First-principles data

- monoclinic AsP5 (Cm): rev-vdW-DF2 G_H 25.98 GPa, Young's modulus E in the Hill approximation 61.89 GPa, Voigt-Reuss-Hill Poisson ratio ν_VRH 0.191
- tetragonal Y4LiZn intermetallic (P4/mmm): MACE-MPA-0 (machine-learned potential) G_H 21.80 GPa, Young's modulus E in the Hill approximation 54.23 GPa, elastic constant C11 69.87 GPa, elastic constant C12 22.18 GPa, elastic constant C13 25.13 GPa, elastic constant C33 41.41 GPa
- orthorhombic GaAl5P3As3 (Pmm2): PET-OMAD-S (machine-learned potential) G_H 39.29 GPa, Young's modulus E in the Hill approximation 100.2 GPa, Voigt-Reuss-Hill Poisson ratio ν_VRH 0.275, empirical-model Hv 5.932 GPa, polycrystalline longitudinal elastic wave velocity v_l 6.153 km s⁻¹, aggregate shear-wave velocity V_S 3.426 km s⁻¹
- tetragonal Ti2NiAg intermetallic (P4mm): PET-OMat-S (machine-learned potential) G_H 52.09 GPa, Young's modulus E in the Hill approximation 136.6 GPa, elastic constant C11 176.5 GPa, elastic constant C12 96.57 GPa, elastic constant C13 101.3 GPa, elastic constant C33 140.1 GPa
- Ti2Ge2O7 (C2/m): MACE-MPA-0 (machine-learned potential) (remark: doubtful: it relaxed to a cell whose proportions differ from the given one's by over 8%) G_H 40.46 GPa, Young's modulus E in the Hill approximation 111.2 GPa, Voigt-Reuss-Hill Poisson ratio ν_VRH 0.374, polycrystalline longitudinal elastic wave velocity v_l 6.780 km s⁻¹, aggregate shear-wave velocity V_S 3.043 km s⁻¹, Debye temperature Θ_D from the average sound velocity 443.9 K
- orthorhombic Hf2TaVC4 (hafnium tantalum vanadium carbide) (Cmmm): PET-OMat-S (machine-learned potential) G_H 183.8 GPa, Young's modulus E in the Hill approximation 442.9 GPa, Voigt-Reuss-Hill Poisson ratio ν_VRH 0.205, polycrystalline longitudinal elastic wave velocity v_l 6.524 km s⁻¹, aggregate shear-wave velocity V_S 3.976 km s⁻¹, Debye temperature Θ_D from the average sound velocity 581.5 K
- tetragonal Y2PdN2 (yttrium palladium nitride) (I4/mmm): MACE-MPA-0 (machine-learned potential) G_H 69.38 GPa, Young's modulus E in the Hill approximation 176.2 GPa, elastic constant C11 247.5 GPa, elastic constant C12 71.28 GPa, elastic constant C13 68.62 GPa, elastic constant C33 236.6 GPa
- tetragonal CaRhSi (calcium rhodium silicide) (P4/nmm): MACE-MPA-0 (machine-learned potential) G_H 41.14 GPa, Young's modulus E in the Hill approximation 104.7 GPa, elastic constant C11 149.2 GPa, elastic constant C12 56.05 GPa, elastic constant C13 53.17 GPa, elastic constant C33 88.66 GPa
- cubic Rb2CaZnF6 (rubidium calcium zinc fluoride) (Fm-3m): DFT-PBEsol G_H 30.56 GPa, Young's modulus E in the Hill approximation 79.27 GPa, elastic constant C11 117.8 GPa, elastic constant C12 38.61 GPa, elastic constant C44 25.67 GPa
- orthorhombic KNa2P (potassium sodium phosphide) (Pmmn): DFT-PBEsol G_H 10.74 GPa, Young's modulus E in the Hill approximation 26.71 GPa, Voigt-Reuss-Hill Poisson ratio ν_VRH 0.243, polycrystalline longitudinal elastic wave velocity v_l 4.256 km s⁻¹, aggregate shear-wave velocity V_S 2.478 km s⁻¹, Debye temperature Θ_D from the average sound velocity 271.0 K
- rhombohedral lead hafnate (R3m): DFT-PBEsol G_H 68.82 GPa, Young's modulus E in the Hill approximation 178.5 GPa, elastic constant C11 262.7 GPa, elastic constant C12 108.7 GPa, elastic constant C13 94.27 GPa
- Mg2SnSiN4 (I-42m): PET-OMat-S+D3(BJ) (machine-learned potential) G_H 79.72 GPa, Young's modulus E in the Hill approximation 204.0 GPa, elastic constant C11 208.0 GPa, elastic constant C12 144.0 GPa, elastic constant C13 111.1 GPa, elastic constant C33 237.7 GPa